First-principles data

CaRhSi in P4/nmm, Ni dopant on a Si site, sublattice concentration 1/8; r²SCAN; near-Fermi-level density of states (DOS, window half-width ≈ 0.4 eV): 0.448 states/eV per atom
CuCNS in P6₃mc, Hf dopant on a Cu site, sublattice concentration 1/8; MS-B86bl; net spin magnetic moment per cell: 3 μ_B; highest spin moment of any atom: 1.168 μ_B
NaLa₂TlSeS₃ in Pm; GGA-PBEsol; bulk modulus B: 41 GPa
Ba3Ti2SnO9 in P-3m1, neutral Ti vacancy, 30-atom cell; GGA-PBEsol (remark: doubtful: the cell isn't fully relaxed); net spin magnetic moment per cell: 3.999 μ_B; highest spin moment of any atom: 0.568 μ_B
La₃Pt₂Ge₄ in C2/m, (010) face, slab thickness = 6.5 Å; r²SCAN; near-Fermi-level density of states (DOS, window half-width ≈ 0.2 eV): 0.587 states/eV per atom
Mg₇In in C2/m, neutral In-on-Mg antisite (next to 2 In and 10 Mg), 32-atom supercell; r²SCAN; near-Fermi-level density of states (DOS, window half-width ≈ 0.4 eV): 0.382 states/eV per atom
Sn₄SiGe₅ in Cm, Sb dopant on a Sn site (site 2 of 4), sublattice concentration 1/12; optB88-vdW (remark: doubtful: it includes the strain energy of another functional's geometry); substitutional energy: 0.48 eV
Ca₃LaAl₈ in R3m; r²SCAN; near-Fermi-level density of states (DOS, window half-width ≈ 0.4 eV): 0.480 states/eV per atom
Nb8Fe in Fmmm, (010) surface, 9.7 Å film; TASK; near-Fermi-level density of states (DOS, window half-width ≈ 0.2 eV): 0.843 states/eV per atom
Zr₃Al₂O in P4₁32, S dopant on an O site, sublattice concentration 1/4; HSE; near-Fermi-level density of states (DOS, window half-width ≈ 0.4 eV): 0.338 states/eV per atom
SrCaPdNiAs₄ in P1; HSE (remark: doubtful: it includes the strain energy of another functional's geometry); E_f: -0.80 eV atom⁻¹
NaVO₂F₂ in P2₁, Pb dopant on a Na site, sublattice concentration 1/4; HSE; calculated largest spacing between adjacent energy levels near the Fermi level: 1.795 eV; calculated E_gap (HOMO-LUMO): 0.000 eV; net spin magnetic moment per cell: 1 μ_B; highest spin moment of any atom: 0.302 μ_B